DFT results

Calculations on the Nb-Co-Mo compound NbCoMo4 (#35) (+0.8% biaxial strain in the (001) plane) with r²SCAN yield a lattice constant a of 3.263 Å, a lattice constant b of 4.352 Å, a lattice constant c of 12.83 Å, a density of 9.763 g/cm³, a mean distance to the nearest neighbour of 2.598 Å and a shortest distance from Co to its first shell of neighbours of 2.470 Å.